* ordered Sn0.75Ge0.25O, 2D slab: PBE+SOC electron affinity (EA) 2.5 eV
* ZrS2 (space group P-3m1, #164): PBE+D3(BJ) C33 46.52 GPa, C44 12.84 GPa, Hill-averaged Poisson ratio 0.214